Calculated properties

compound & symmetry & system & theory & elastic strain energy [meV per atom] & uniaxial stress (tension positive) [GPa] \\
\hline
Na3BaLuSe4 & P-43m & +0.5% uniaxial strain along [001] & PET-MAD-S 1.6 (machine-learned potential) & 0.067 & 0.122 \\
TaZrC2 & R-3m, no. 166 & +2% strain applied along the [0001] axis & MACE-MPA-0 (machine-learned potential) & 7.411 & 9.793 \\